First-principles data

DFT-PBEsol run on tetragonal Sr2Pb2ZrSnTi2O12 in I4mm finished: ρ = 6.947 g/cm3, mean nearest-neighbor separation = 2.093 Å, cell length a = 5.651 Å, length of lattice vector c = 16.28 Å, mean separation ⟨d⟩ between zirconium and its 5 closest neighbors = 2.029 Å, mean separation ⟨d⟩ between tin and its 5 closest neighbors = 2.016 Å
DFT-PBE run on LiAlS2 in I-42d finished: ρ = 2.010 g/cm3, mean nearest-neighbor separation = 2.323 Å, cell length a = 5.615 Å, length of lattice vector c = 10.28 Å, mean separation ⟨d⟩ between aluminum and its 4 closest neighbors = 2.277 Å
DFT-PBEsol run on cubic Sn3PbS4 in Pm-3m finished: ρ = 5.971 g/cm3, mean nearest-neighbor separation = 2.886 Å, cell length a = 5.772 Å, mean separation ⟨d⟩ between lead and its 6 closest neighbors = 2.886 Å, mean separation ⟨d⟩ between tin and its 6 closest neighbors = 2.886 Å
DFT-PBE run on Zn2SnSiN4 in Pc finished: ρ = 5.697 g/cm3, mean nearest-neighbor separation = 1.902 Å, cell length a = 5.309 Å, cell length b = 6.594 Å, length of lattice vector c = 5.554 Å, β (conventional cell) = 90.13 deg
DFT-PBE run on SrCaMoWO8 in I-4 finished: ρ = 5.192 g/cm3, mean nearest-neighbor separation = 1.916 Å, cell length a = 5.386 Å, length of lattice vector c = 11.81 Å, mean separation ⟨d⟩ between tungsten and its 4 closest neighbors = 1.799 Å, mean separation ⟨d⟩ between molybdenum and its 4 closest neighbors = 1.784 Å
DFT-PBEsol run on InAl2GaAsPSb2 in Cm finished: ρ = 4.636 g/cm3, mean nearest-neighbor separation = 2.490 Å, cell length a = 13.98 Å, cell length b = 4.208 Å, length of lattice vector c = 7.270 Å, β (conventional cell) = 99.88 deg
DFT-PBE run on monoclinic MnFeTa2O8 in Cm finished: ρ = 6.412 g/cm3, mean nearest-neighbor separation = 1.910 Å, cell length a = 12.62 Å, cell length b = 3.903 Å, length of lattice vector c = 6.619 Å, β (conventional cell) = 107.4 deg
DFT-PBE run on trigonal ordered Mg0.875Zn0.125S in P3m1 finished: ρ = 2.251 g/cm3, mean nearest-neighbor separation = 2.430 Å, cell length a = 8.048 Å, length of lattice vector c = 6.470 Å, mean separation ⟨d⟩ between zinc and its 4 closest neighbors = 2.386 Å, mean separation ⟨d⟩ between magnesium and its 4 closest neighbors = 2.462 Å
DFT-PBEsol run on triclinic ordered MgSn0.5Si0.25Ge0.25N2 in P1 finished: ρ = 4.540 g/cm3, mean nearest-neighbor separation = 1.905 Å, cell length a = 5.285 Å, cell length b = 5.657 Å, length of lattice vector c = 6.697 Å, mean separation ⟨d⟩ between germanium and its 4 closest neighbors = 1.867 Å
DFT-PBE run on K2MgZnF6 in Fm-3m finished: ρ = 3.423 g/cm3, mean nearest-neighbor separation = 2.197 Å, cell length a = 8.178 Å, mean separation ⟨d⟩ between magnesium and its 6 closest neighbors = 2.016 Å, mean separation ⟨d⟩ between zinc and its 6 closest neighbors = 2.073 Å
DFT-PBE run on monoclinic ordered Si0.5Ge2.5P4 in Pm finished: ρ = 3.180 g/cm3, mean nearest-neighbor separation = 2.342 Å, cell length a = 9.973 Å, cell length b = 3.847 Å, length of lattice vector c = 9.997 Å, β (conventional cell) = 119.6 deg
DFT-PBEsol run on monoclinic YGaAlN3 in Cm finished: ρ = 4.812 g/cm3, mean nearest-neighbor separation = 1.954 Å, cell length a = 12.19 Å, cell length b = 3.347 Å, length of lattice vector c = 7.931 Å, β (conventional cell) = 103.8 deg
DFT-PBEsol run on monoclinic Co2Os in C2/c finished: ρ = 15.16 g/cm3, mean nearest-neighbor separation = 2.467 Å, cell length a = 7.556 Å, cell length b = 4.375 Å, length of lattice vector c = 4.861 Å, β (conventional cell) = 122.8 deg
DFT-PBE run on trigonal Ga3Al3AsP2Sb3 in P31m finished: ρ = 4.284 g/cm3, mean nearest-neighbor separation = 2.485 Å, cell length a = 7.188 Å, length of lattice vector c = 6.863 Å, mean separation ⟨d⟩ between arsenic and its 4 closest neighbors = 2.547 Å, mean separation ⟨d⟩ between phosphorus and its 4 closest neighbors = 2.448 Å
DFT-PBE run on monoclinic MgBeO2 in Cm finished: ρ = 2.870 g/cm3, mean nearest-neighbor separation = 1.747 Å, cell length a = 10.85 Å, cell length b = 3.011 Å, length of lattice vector c = 5.285 Å, β (conventional cell) = 118.9 deg
DFT-PBE run on cubic La3YN4 in Pm-3m finished: ρ = 6.566 g/cm3, mean nearest-neighbor separation = 2.609 Å, cell length a = 5.218 Å, mean separation ⟨d⟩ between lanthanum and its 6 closest neighbors = 2.609 Å, mean separation ⟨d⟩ between yttrium and its 6 closest neighbors = 2.609 Å
DFT-PBEsol run on monoclinic ordered In0.8Ga0.2Sb0.4As0.6 in Cm finished: ρ = 5.654 g/cm3, mean nearest-neighbor separation = 2.605 Å, cell length a = 22.60 Å, cell length b = 4.373 Å, length of lattice vector c = 6.158 Å, β (conventional cell) = 105.7 deg
DFT (r2SCAN) run on monoclinic ordered Si0.25Ge0.75O2 in P2 finished: ρ = 5.896 g/cm3, mean nearest-neighbor separation = 1.821 Å, cell length a = 4.256 Å, cell length b = 5.260 Å, length of lattice vector c = 4.705 Å, β (conventional cell) = 90.62 deg
DFT-PBEsol run on tetragonal ordered TlBr0.5Cl0.5 in P4/mmm finished: ρ = 6.498 g/cm3, mean nearest-neighbor separation = 3.223 Å, mean separation ⟨d⟩ between bromine and its 6 closest neighbors = 3.223 Å, mean separation ⟨d⟩ between chlorine and its 6 closest neighbors = 3.223 Å
DFT-PBE run on tetragonal ordered Ba0.5Sr0.5ZrO3 in I-42m finished: ρ = 5.707 g/cm3, cell length a = 5.887 Å, mean separation ⟨d⟩ between zirconium and its 6 closest neighbors = 2.114 Å
DFT (r2SCAN) run on orthorhombic Au4In4SnSb3 in Amm2 finished: ρ = 9.569 g/cm3, mean nearest-neighbor separation = 2.863 Å, cell length a = 4.669 Å, cell length b = 9.628 Å, length of lattice vector c = 13.36 Å, mean separation ⟨d⟩ between tin and its 4 closest neighbors = 2.970 Å
DFT-PBEsol run on ScTi2Ru3 in P-3m1 finished: ρ = 8.385 g/cm3, mean nearest-neighbor separation = 2.633 Å, cell length a = 4.354 Å, length of lattice vector c = 5.355 Å, mean separation ⟨d⟩ between scandium and its 8 closest neighbors = 2.683 Å, mean separation ⟨d⟩ between titanium and its 8 closest neighbors = 2.664 Å
DFT-PBEsol run on cubic ordered Na0.25Li0.75Cl in Pm-3m finished: ρ = 2.145 g/cm3, mean nearest-neighbor separation = 2.619 Å, cell length a = 5.238 Å, mean separation ⟨d⟩ between lithium and its 6 closest neighbors = 2.619 Å, mean separation ⟨d⟩ between sodium and its 6 closest neighbors = 2.619 Å
DFT-PBEsol run on rhombohedral ordered Al0.5In0.5GaS3 in R3 finished: ρ = 4.187 g/cm3, mean nearest-neighbor separation = 2.412 Å, cell length a = 6.224 Å, length of lattice vector c = 16.80 Å, mean separation ⟨d⟩ between indium and its 6 closest neighbors = 2.605 Å, mean separation ⟨d⟩ between aluminum and its 6 closest neighbors = 2.413 Å
DFT-PBE run on orthorhombic Ta3TiSi4 in Fmmm finished: ρ = 9.359 g/cm3, mean nearest-neighbor separation = 2.595 Å, cell length a = 7.144 Å, cell length b = 7.532 Å, length of lattice vector c = 9.272 Å, mean separation ⟨d⟩ between titanium and its 12 closest neighbors = 2.836 Å
DFT-PBEsol run on orthorhombic K2PdBrCl3 in Amm2 finished: ρ = 2.978 g/cm3, mean nearest-neighbor separation = 2.575 Å, cell length a = 4.141 Å, cell length b = 10.24 Å, length of lattice vector c = 9.751 Å, average distance from Br to the nearest atom = 2.416 Å
DFT (r2SCAN) run on cubic ordered Hf0.75Zr0.25N in Pm-3m finished: ρ = 12.19 g/cm3, mean nearest-neighbor separation = 2.265 Å, cell length a = 4.531 Å, mean separation ⟨d⟩ between zirconium and its 6 closest neighbors = 2.265 Å, mean separation ⟨d⟩ between hafnium and its 6 closest neighbors = 2.265 Å
DFT (r2SCAN) run on tetragonal ordered Si0.5Sn0.25Ge0.25 in P-4m2 finished: ρ = 4.252 g/cm3, mean nearest-neighbor separation = 2.474 Å, mean separation ⟨d⟩ between tin and its 4 closest neighbors = 2.568 Å, mean separation ⟨d⟩ between germanium and its 4 closest neighbors = 2.443 Å
DFT-PBE run on triclinic ZrGeSi2N4O2 in P1 finished: ρ = 3.565 g/cm3, mean nearest-neighbor separation = 1.729 Å, cell length a = 5.168 Å, cell length b = 5.614 Å, length of lattice vector c = 5.633 Å, mean separation ⟨d⟩ between germanium and its 4 closest neighbors = 1.845 Å
DFT-PBEsol run on cubic ordered Ba0.25Sr0.75 in Fm-3m finished: ρ = 3.136 g/cm3, mean nearest-neighbor separation = 4.098 Å, cell length a = 9.464 Å, mean separation ⟨d⟩ between barium and its 8 closest neighbors = 4.098 Å, mean separation ⟨d⟩ between strontium and its 8 closest neighbors = 4.098 Å
DFT-PBEsol run on Ga4TaNb3O16 in I-42m finished: ρ = 5.657 g/cm3, mean nearest-neighbor separation = 1.964 Å, cell length a = 5.394 Å, length of lattice vector c = 20.07 Å, mean separation ⟨d⟩ between niobium and its 6 closest neighbors = 1.972 Å, mean separation ⟨d⟩ between tantalum and its 6 closest neighbors = 1.972 Å
DFT-PBE run on orthorhombic Cr2MoSi in Ama2 finished: ρ = 7.470 g/cm3, mean nearest-neighbor separation = 2.379 Å, cell length a = 4.627 Å, cell length b = 6.617 Å, length of lattice vector c = 6.622 Å, mean separation ⟨d⟩ between chromium and its 14 closest neighbors = 2.707 Å